Computed values

hexagonal Y10RhAl3 (0001) in No. 194, terminated by a half-occupied layer of Y, with 3 Y beneath / r²SCAN / outward relaxation of surface Y atoms relative to the slab center: -0.21 angstrom